Computed values

Compound, System, Functional, Remark, Ea from the adsorbed state [eV], "Relative energy of the transition state, with the separated reactants as zero [eV]", "Ea,rev [eV]", "Ea,overall (largest rise from any state to a later one) [eV]"
uncovered amorphous HfO₂ surface, "etch step CCl4(g) → CCl3 (near the surface, with no covalent bond to it) + Cl (on 1 Hf), where the CCl3 is held as a cation (CCl4 breaking its C-Cl bond), simulation cell with a 1.19 nm² cross-section parallel to the surface", HSE06-D3(BJ)//r2SCAN+rVV10, not checked against measurements; one patch of a glass that a learned potential made, 0.72, -0.25, 0.07, 0.72